DFT results

Formula	Theory	Remark	Segregation energy relative to the most stable site in bulk Mo (negative = favourable) [eV]
P transport along the Σ9 (114)[1-10] symmetric tilt GB in bcc Mo	DFT-r2SCAN	this method missed its lab check	-2.12